Simulation summary

At the spin-polarized r²SCAN+rVV10 on geometries relaxed without spin level, a shorted capacitor of polar (Pca21) Hf0.5Zr0.5O2 (001) between Ta-ended TaN(111) electrodes (8 cation planes thick, ordered alloy, rock-salt TaN strained to fit the film, abrupt single-domain model, polarization counted from cubic fluorite, with 1/2 N added for each outermost cation at its top interface) (remark: not checked against measurements; an electrode reconstructed) shows an up-polarity energy with respect to down polarity of 0.53 J m⁻². According to PBEsol with a finer k-mesh on r²SCAN+rVV10 geometries, a polar Pca2_1 ZrO2(001) slab between the (110) faces of two molybdenum electrodes shorted together (8 cation planes thick, bcc Mo strained to fit the film, abrupt single-domain model, polarization counted from cubic fluorite, with 1 O removed for each outermost cation at its top interface) (remark: not checked against measurements; an energy is sensitive to the k-mesh) has an up-polarity energy with respect to down polarity of 0.19 J m⁻². At the RPBE on r²SCAN+rVV10 geometries level, polar o-phase (Pca21) Hf0.5Zr0.5O2(001) with RuAl(110) top and bottom contacts shorted together (8 cation planes thick, ordered alloy, CsCl-type RuAl strained to fit the film, abrupt single-domain model, polarization counted from cubic fluorite, with 1 O removed for each outermost cation at its top interface) (remark: not checked against measurements) shows an up-polarity energy with respect to down polarity of 0.44 J m⁻². At the PBEsol with a finer k-mesh on r²SCAN+rVV10 geometries level, a wurtzite Al0.67Sc0.33N(0001) film sandwiched between Ti-terminated TiN(111) electrodes under short-circuit conditions (8 cation planes thick, ordered alloy with zigzag chains of the rarer cation, rock-salt TiN strained to fit the film, single domain, with Si in place of all the outermost cations at its top interface) (remark: not checked against measurements; the electrode is strained by up to 5.6%; an interface reacted) shows an up-polarity energy with respect to down polarity of -1.27 J m⁻².